Computed values

## gas-phase negative ion formation via e⁻ + TiBr$_4$ → TiBr$_3$ + Br⁻
CCSD(T)//ωB97X-D3(BJ) results
remark: not checked against measurements; some of this molecule's thresholds have a large triples correction
thermochemical onset at 0 K: 0.09 eV

## gas-phase dissociative electron attachment e⁻ + OMCTS → C8H23O4Si4⁻ (SMILES [CH2][Si]1(C)O[Si](C)(C)O[Si](C)(C)O[Si](C)(C)O1) + H, parent molecule: octamethylcyclotetrasiloxane
PBE0-D3(BJ)//ωB97X-D3(BJ) results
remark: not checked against measurements
thermochemical onset at 0 K: 2.93 eV

## the gas-phase dissociative ionization e⁻ + BH2(PH3) → BH2 + PH3⁺ + 2 e⁻
PBE0-D3(BJ)//ωB97X-D3(BJ) results
remark: not checked against measurements
thermochemical onset at 0 K: 11.43 eV

## ion-pair production in the gas phase (e + MoOF → MoO⁺ + F⁻ + e)
r2SCAN-D4//ωB97X-D3(BJ) results
remark: not checked against measurements; a ground state's spin is unsure
thermochemical onset at 0 K: 10.39 eV

## the gas-phase dissociative electron attachment e⁻ + GeClI2 → GeClI⁻ + I
r2SCAN-D4//ωB97X-D3(BJ) results
remark: not checked against measurements
thermochemical onset at 0 K: -0.62 eV

## ion-pair production in the gas phase (e + BiCl$_3$ → BiCl$_2$⁺ + Cl⁻ + e)
r2SCAN-D4//ωB97X-D3(BJ) results
remark: not checked against measurements
thermochemical onset at 0 K: 7.91 eV

## the gas-phase dissociative ionization e⁻ + SiCl4(NHMe2) → SiCl4⁺ + HNMe2 + 2 e⁻
PBE0-D3(BJ)//ωB97X-D3(BJ) results
remark: not checked against measurements
thermochemical onset at 0 K: 11.39 eV

## dissociative (e,2e) reaction of gas-phase Si(CF$_3$)Cl$_3$ leading to neutral Si(CF$_3$)Cl$_2$ and the Cl⁺ ion
r2SCAN-D4//ωB97X-D3(BJ) results
remark: not checked against measurements
thermochemical onset at 0 K: 17.64 eV